DFT results

Task: estimate the r²SCAN+rVV10//rev-vdW-DF2 result for the elementary step SiH2I2* → SiH2I* + I* on the Si termination of NiSi2(111) at 15.6 nm⁻² Ni precoverage (1.15 nm² cell) (remark: the same calculation in rev-vdW-DF2 missed its lab check on clean surfaces' barriers; an adsorbed state may be short-lived; it may split as it lands).
Answer: Ea from the adsorbed reactant 0.02 eV

Task: estimate the rev-vdW-DF2 result for the reaction AlH(dmap)* → Al(dmap)* + H* on Al/Cu-terminated θ-CuAl2(101) (dmap: 1-dimethylamino-2-propoxide) (remark: this method missed its lab check).
Answer: Ea from the adsorbed reactant 0.40 eV

Q: What does r²SCAN+rVV10//rev-vdW-DF2 give for bond cleavage in SiH2I2* yielding SiH2I* and I* on the Co/Si-terminated (100) facet of CoSi decorated with Si adatoms at 13.7 nm⁻² (1.17 nm² cell) (remark: the same calculation in rev-vdW-DF2 missed its lab check on clean surfaces' barriers; the slab's lower magnetic state isn't used)?
A: The Ea from the adsorbed reactant is 0.35 eV, the activation barrier for the back reaction starting from separately adsorbed products is 1.59 eV and the transition-state level on the energy profile, with the gas-phase reactant as zero is -0.26 eV.

Q: What does optB88-vdW//rev-vdW-DF2 give for the reaction cyclo[C(CH2CH3)(SiI)CHCHCHCH]* → (EtCp)* + SiI* on Co/Si-terminated CoSi2(110) (remark: the same calculation in rev-vdW-DF2 missed its lab check; the barrier may be too low, as DFT didn't follow the whole path)?
A: The Ea from the adsorbed reactant is 0.74 eV.

Q: What does optB88-vdW//rev-vdW-DF2 give for the surface reaction Al(CH3CH(CH2)CH3)(CH2CHCH2)(ads) → Al(CH2CHCH2)(ads) + CH3CH(CH2)CH3(ads) on the Al termination of NiAl(100) (remark: the same calculation in rev-vdW-DF2 missed its lab check)?
A: The Ea from the adsorbed reactant is 1.04 eV.

Task: estimate the optB88-vdW//rev-vdW-DF2 result for the reaction CHCOH* → CCOH* + H* on Al/Ru-terminated RuAl(110) (remark: the same calculation in rev-vdW-DF2 missed its lab check).
Answer: Ea from the adsorbed reactant 0.99 eV and transition-state level on the energy profile, with the gas-phase reactant as zero -2.30 eV

Task: estimate the r²SCAN+rVV10//rev-vdW-DF2 result for the reaction Ni(CH3N(CH3)CH2C(CH3)O)(dmap)* → Ni(dmap)* + CH3N(CH3)CH2C(CH3)O* on Ni/Si-terminated NiSi(010) (axes b < a < c) (dmap: 1-dimethylamino-2-propoxide) (remark: the same calculation in rev-vdW-DF2 missed its lab check; the saddle has no imaginary mode on a rigid slab; the surface itself rearranges; an earlier saddle may be higher).
Answer: Ea from the adsorbed reactant 0.45 eV

Task: estimate the rev-vdW-DF2 result for the reaction IrCl(CO)3* → IrCl(CO)2* + CO* on Si-terminated IrSi(011) (axes b < a < c) precovered with 7.6 Cl per nm² (1.57 nm² cell) (remark: this method missed its lab check on clean surfaces' barriers; a bond is so stretched that an adsorbate may be little more than its pieces; the layer rearranges into a higher form than its reference, and a lower one may exist; an adsorbed state may be short-lived; it may split as it lands).
Answer: Ea from the adsorbed reactant 0.44 eV

Q: What does rev-vdW-DF2 give for the reaction MoH(Cp)* → MoH* + (Cp)* on Mo/Si-terminated tetragonal MoSi2(110) (remark: this method missed its lab check; the saddle has no imaginary mode on a rigid slab)?
A: The Ea from the adsorbed reactant is 2.76 eV.

Q: What does rev-vdW-DF2 give for the reaction SiHCl3* → SiHCl2* + Cl* on Si-terminated PtSi(011) (axes b < a < c) precovered with 3.8 CH3 per nm² (1.58 nm² cell) (remark: this method missed its lab check on clean surfaces' barriers; the saddle is mainly another motion than the bond's breaking)?
A: The Ea from the adsorbed reactant is 0.51 eV, the activation barrier for the back reaction starting from separately adsorbed products is 1.91 eV and the transition-state level on the energy profile, with the gas-phase reactant as zero is 0.04 eV.

Task: estimate the rev-vdW-DF2 result for surface decomposition of AlClI2* to AlI2* + Cl* on the Al termination of Ni2Al3(10-11) (remark: this method missed its lab check).
Answer: Ea from the adsorbed reactant 0.43 eV and transition-state level on the energy profile, with the gas-phase reactant as zero -2.43 eV

Q: What does optB88-vdW//rev-vdW-DF2 give for the reaction Rh(EtCp)(CO)2* → Rh(EtCp)(CO)* + CO* on Rh(111) precovered with 5.7 NH per nm² (1.57 nm² cell) (remark: the same calculation in rev-vdW-DF2 missed its lab check on clean surfaces' barriers)?
A: The Ea from the adsorbed reactant is 0.18 eV, the transition-state level on the energy profile, with the gas-phase reactant as zero is -2.36 eV and the change in transition-state energy from the clean surface, with both energies relative to the gas is 1.01 eV.

Q: What does optB88-vdW//rev-vdW-DF2 give for the reaction CHNH* → HCN* + H* on Al/Cu-terminated η2-CuAl(001) (axes b < c < a) (remark: the same calculation in rev-vdW-DF2 missed its lab check)?
A: The Ea from the adsorbed reactant is 1.70 eV.

Q: What does rev-vdW-DF2 give for cleavage of Si3H8* into SiH3SiH2SiH2* and H* on CsCl-structured RuSi(110) with Ru/Si termination and 14.4 preadsorbed Si per nm² (0.97 nm² cell) (remark: this method missed its lab check on clean surfaces' barriers)?
A: The Ea from the adsorbed reactant is 0.71 eV and the transition-state level on the energy profile, with the gas-phase reactant as zero is 0.18 eV.

Task: estimate the r²SCAN+rVV10//rev-vdW-DF2 result for the reaction MoCp2Cl2* → MoCp2Cl* + Cl* on Mo(110) precovered with 14.3 Zn per nm² (1.75 nm² cell) (remark: the same calculation in rev-vdW-DF2 missed its lab check on clean surfaces' barriers; the top lies below the separated reactants or products).
Answer: Ea from the adsorbed reactant -0.01 eV and transition-state level on the energy profile, with the gas-phase reactant as zero -1.52 eV

Q: What does optB88-vdW//rev-vdW-DF2 give for CFO* dissociation to CO* + F* at the (100) surface of iridium (remark: the same calculation in rev-vdW-DF2 missed its lab check)?
A: The Ea from the adsorbed reactant is 0.38 eV.

Task: estimate the RPBE//rev-vdW-DF2 result for the bond-breaking step that turns adsorbed SiClF3 into adsorbed SiClF2 plus fluorine adatom on Si/Ti-terminated Ti5Si3(0001) (remark: the program warned about an electronic state; the barrier may be too low, as DFT didn't follow the whole path).
Answer: Ea from the adsorbed reactant 0.09 eV and transition-state level on the energy profile, with the gas-phase reactant as zero -0.71 eV

Task: estimate the rev-vdW-DF2 result for the reaction Ru(CH2CHCH2)2(cod)* → Ru(CH2CHCH2)2* + cod* on Ru(0001) precovered with 10.1 H per nm² (1.59 nm² cell, cod: 1,5-cyclooctadiene) (remark: this method missed its lab check on clean surfaces' barriers; the search may have missed a lower arrangement of the layer; DFT didn't follow the whole path).
Answer: Ea from the adsorbed reactant 1.76 eV and transition-state level on the energy profile, with the gas-phase reactant as zero 0.51 eV

Task: estimate the RPBE//rev-vdW-DF2 result for the (Cp)* → CHCHCHCHCH* step on the Cu(111) surface.
Answer: Ea from the adsorbed reactant 2.07 eV

Task: estimate the optB88-vdW//rev-vdW-DF2 result for the reaction HfH(NH2)CpCl* → HfH(NH2)(Cp)* + Cl* on Hf/N-terminated HfN(100) (remark: the same calculation in rev-vdW-DF2 missed its lab check).
Answer: Ea from the adsorbed reactant 0.36 eV

Task: estimate the RPBE//rev-vdW-DF2 result for the reaction Al(CH3)BrCl* → AlBrCl* + CH3* on Al-terminated D023-ZrAl3(110).
Answer: Ea from the adsorbed reactant 0.37 eV and transition-state level on the energy profile, with the gas-phase reactant as zero -0.78 eV

Task: estimate the RPBE//rev-vdW-DF2 result for the reaction MoOCl4* → MoOCl3* + Cl* on Si-terminated Mo3Si(110) precovered with 3.0 N(CH3)2 per nm² (1.35 nm² cell) (remark: the layer rearranges into a higher form than its reference, and a lower one may exist).
Answer: Ea from the adsorbed reactant 0.39 eV, transition-state level on the energy profile, with the gas-phase reactant as zero -0.42 eV and change in transition-state energy from the clean surface, with both energies relative to the gas 1.20 eV

Task: estimate the optB88-vdW//rev-vdW-DF2 result for the reaction Sc(acac)3* → Sc(CH3C(O)CHC(CH2)O)(acac)2* + H* on Al/Sc-terminated Al3Sc(111) precovered with 15.3 Al per nm² (2.03 nm² cell, acac: acetylacetonate) (remark: the same calculation in rev-vdW-DF2 missed its lab check on clean surfaces' barriers; the surface itself rearranges; an adsorbed state may be short-lived; the layer rearranges into a higher form than its reference, and a lower one may exist).
Answer: Ea from the adsorbed reactant 1.04 eV

Q: What does rev-vdW-DF2 give for the reaction CH3CH(CH3)NCHCHNC(CH3)CH3* → CH3CH(CH3)NCHCNC(CH3)CH3* + H* on Ni(111) (remark: this method missed its lab check)?
A: The Ea from the adsorbed reactant is 0.41 eV.

Q: What does RPBE//rev-vdW-DF2 give for the elementary step SiHCl3* → SiCl3* + H* on the Si termination of NbSi2(10-12) at 16.3 nm⁻² F precoverage (1.53 nm² cell) (remark: the surface itself rearranges; the layer has a lower arrangement that the search missed; the barrier may be too high, as the path starts above the reactants' lowest state; the layer rearranges into a higher form than its reference, and a lower one may exist; may include a further rebuilding of the surface; the reactant is unbound in this method, so this means little)?
A: The Ea from the adsorbed reactant is 4.74 eV.

Q: What does RPBE//rev-vdW-DF2 give for the bond-breaking step that turns adsorbed CH2CHCH2 into adsorbed CH2CHCH plus hydrogen adatom on N/Ti-terminated TiN(100)?
A: The Ea from the adsorbed reactant is 1.96 eV.